Simulation summary

| Compound | Space group | System | Method | Remark | Result |
|---|---|---|---|---|---|
| LaNbO4 | I41/a | (101) surface, 9.7 Å film | HSE06 | - | valence band maximum below the vacuum level 6.3 eV |
| monoclinic TiCr2Te5S | Cm | - | PBEsol+DMFT | - | largest persistent d-electron local moment in the paramagnet 3.192 μ_B; largest instantaneous d-shell magnetic moment 3.445 μ_B |
| (101) tetragonal HfPdZn4 surface | P4/mmm | film thickness 11.5 Å | r²SCAN+SOC | - | calculated band gap E_g 0.0 eV |
| rhombohedral zirconium(IV) sulfide | R-3m | free-standing 2D crystal, 3L | HSE06+D3 | - | average nearest-neighbor distance 2.557 Å; thickness between the outermost atoms 15.22 Å; mean layer spacing 6.174 Å |
| (10-10) trigonal Sr2CaAg3 surface | P-3m1 | film thickness 4.6 Å | HSE06 | - | E_vac − E_F 2.5 eV |
| Pb3CdS2Se2 | R-3m | (11-20) surface, 4.2 Å film | r2SCAN | - | valence band maximum below the vacuum level 5.2 eV |
| triclinic MoReSn2S8 | P1 | Sb_Sn (site 1 of 2), 1 of 6 replaced | LDA | doubtful: it includes the strain energy of another functional's geometry | energy of substitution 0.4 eV |
| Pd4Au4Ag | - | (100) slab, ~8 Å thick, indexed on the ordered crystal's axes, outermost Au replaced by Ni | PBEsol | - | calculated band gap E_g 0.0 eV |